Calculated properties

Q: What does r2SCAN meta-GGA give for P substituting for Co at the coincidence interface of Si-terminated CoSi2(111) with Ta-terminated WC-type TaN(0001) (solute coverage 1 atom per 0.86 nm², 7:12 coincidence cell, 10.9° rotation, TaN strained -2.2% and -2.2%) (remark: not checked against measurements; an idealized interface, with no sites tried inside the TaN; the conductor would break within itself first)?
A: The solute energy on the TaN fracture surface minus that on a substitutional site in bulk CoSi₂ is -2.42 eV.